When Cr at the Ti position in rutile titanium dioxide in P4₂/mnm (charge 0, spin 1, about C2 symmetry, nucleus: Cr with 6 O at 1.76 to 2.08 Å, part of the defect and with the most spin) is calculated with DD-PBE0 on HSE06 geometries (remark: transition-metal guests' couplings missed their lab check; the orbital term is left out, and may be large), the isotropic ⁵³Cr hyperfine coupling a is 27.8 MHz and the axial ⁵³Cr hyperfine coupling b (A∥ = a + 2b) is -9.39 MHz.

When Cr at the Hf position in ordered Hf₀.₅Zr₀.₅O₂ in Pc (polar orthorhombic phase, Hf and Zr in alternate (001) planes, charge -1, spin 3/2, about C1 symmetry, nucleus: Cr with 6 O at 1.94 to 2.21 Å, part of the defect and with the most spin) is calculated with PBEsol on HSE06 geometries (remark: transition-metal guests' couplings missed their lab check; the orbital term is left out, and may be large), the isotropic ⁵³Cr hyperfine coupling a is 28.1 MHz and the axial ⁵³Cr hyperfine coupling b (A∥ = a + 2b) is 1.69 MHz.

When Cr at the Zn position in B4 zinc oxide (charge +1, spin 3/2, about Cs symmetry, nucleus: Cr with 4 O at 1.88 to 1.92 Å, part of the defect and with the most spin) is calculated with DD-PBE0 on HSE06 geometries (remark: transition-metal guests' couplings missed their lab check; the orbital term is left out, and may be large), the isotropic ⁵³Cr hyperfine coupling a is 27.3 MHz and the axial ⁵³Cr hyperfine coupling b (A∥ = a + 2b) is 4.41 MHz.